## antipolar orthorhombic (Pbca) HfO2, clamped to the polar phase's (111) plane at -3% biaxial strain, in its own lowest orientation
DFT-LDA results
remark: not checked against measurements
shortest edge of the pseudocubic cell: 4.902 Å
middle edge of the pseudocubic cell: 4.948 Å
longest edge of the pseudocubic cell: 5.117 Å

## amorphous TiO2 with 4.1 OH per nm², reaction Ru(tmm)(CO)3 → Ru(tmm)(CO)2* + CO (Ru(tmm)(CO)3 = tricarbonyl(trimethylenemethane)ruthenium) at a full inhibitor layer of 3-hexyne (bound by hexyne + H* → C6H11*; 2.7 per nm²), less one molecule per cell,, 1.46 nm² cell, gas at 10 Pa
transition-state theory on rev-vdW-DF2//r2SCAN+rVV10 results
remark: not checked against measurements; an unconfirmed saddle; one patch of a glass that a learned potential made; with estimated vibrations
log10 of the rate constant of the reaction from the adsorbed state in s⁻¹ (250 °C): -3.0

## α-cristobalite SiO2(101) with 4.9 single silanols per nm², C atom (in C9H17HfN2; bonded to H, 2 C and Hf; one of 5 alike) of the adsorbed product of the step O-H* + HfCp(NMe2)3 → O-Hf(C5H5)(NMe2)2* + HNMe2, coverage 0.61 per nm²
PBEsol ΔSCF on r2SCAN+rVV10 geometries results
remark: its lab check passed, but had no case like this; the product may have lower forms
core-level C 1s binding energy (from the vacuum level of the adsorbate-free surface, calibrated to one measured line): 290.28 eV

## GaN(101̄0) clean surface, reaction NH3(g) → NH2* + H* (dissociative adsorption; NH2 goes to the Ga atom and H to the N atom) at two top atoms that surface each other across a trough (bare Ga and bare N), 1.32 nm² surface cell
r2SCAN+rVV10 results
N-Ga distance at the transition state (a bond that the reaction forms): 1.97 Å
H-N distance at the transition state (a bond that the reaction forms): 1.29 Å
N-H distance at the transition state (a bond that the reaction breaks): 1.33 Å
lower bound on the transition state's imaginary frequency: 1103 cm-1

## the reaction Hacac* → acac* + H* on Si-terminated CoSi2(111), Hacac: acetylacetone (enol), acac: acetylacetonate
r2SCAN+rVV10//rev-vdW-DF2 results
remark: the same calculation in rev-vdW-DF2 missed its lab check
activation barrier from the adsorbed reactant: 0.70 eV
energy of the transition state relative to the gas-phase reactant: -0.46 eV

## monoclinic ordered Ga₀.₁₂₅Al₀.₈₇₅N (Cm, #8), carbon substituting for nitrogen (CN), ordered alloy structure, 2a position with a local environment of 3 Al and 1 Ga, site–neighbour distances averaging 1.91 Å
DD-RSH-CAM results
remark: this charge state isn't settled
distance from the C atom to its nearest neighbour, N (charge +5): 1.17 Å
displacement of the C atom from the lattice site (charge +5): 1.97 Å
distance from the C atom to its nearest neighbour, N (charge +4): 1.17 Å
displacement of the C atom from the lattice site (charge +4): 2.19 Å
distance from the C atom to its nearest neighbour, Al (charge +1): 1.97 Å
displacement of the C atom from the lattice site (charge +1): 0.08 Å

## AlAs (aluminum arsenide), nickel interstitial (Niᵢ), electrically neutral, 1x10^20 defects/cc
HSE06 (partly with r2SCAN force constants) + T-matrix and Boltzmann transport results
remark: the same calculation in r2SCAN missed its lab check; rough, as an atom is too loosely held to be harmonic
reduction of the lattice thermal conductivity at 300 K: 63 %
added thermal resistivity at 300 K: 17 m K/kW

## gaseous GaBrI⁺, cation of: bromoiodogallium
ωB97M-V//ωB97X-D3(BJ) results
ground-state spin multiplicity: 1

## gas-phase protolysis Ir(EtCp)(cod) + N2H4 → Ir(NH2NH)(cod) + EtCpH, EtCpH: 1-ethylcyclopentadiene, cod: 1,5-cyclooctadiene
ωB97M-V//ωB97X-D3(BJ) results
Eckart tunneling factor at the highest transition state (100 °C): 1
Eckart tunneling factor at the highest transition state (200 °C): 1
Eckart tunneling factor at the highest transition state (300 °C): 1
Eckart tunneling factor at the highest transition state (400 °C): 1

## Si₃H₈ adsorbed on the silicon-terminated (112) face of tetragonal WSi₂ already carrying 9.6 silicon adatoms per square nanometer, surface cell area 1.24 nm²
r2SCAN+rVV10//rev-vdW-DF2 results
remark: the same calculation in rev-vdW-DF2 missed its lab check on clean surfaces
adsorption energy (negative if bound): -0.74 eV
change in adsorption energy from the clean surface (positive if weaker): -0.22 eV

## the reaction CH2CHCHCCH2* → CH2CCHCCH2* + H* on Si-terminated PtSi(011) (axes b < a < c)
r2SCAN+rVV10//rev-vdW-DF2 results
remark: not checked against measurements
reaction energy (each species adsorbed separately): 0.55 eV

## clean Si(100)-p(2×2) surface with asymmetric dimers, C atom (bonded to 3 H and C) of intact adsorbed EtCOOH, surface coverage 0.85 nm⁻²
PBEsol ΔSCF on r2SCAN+rVV10 geometries results
remark: not checked against measurements
core-level C 1s binding-energy shift (relative to C bonded to 3 H and C in gaseous EtCOOH): -1.37 eV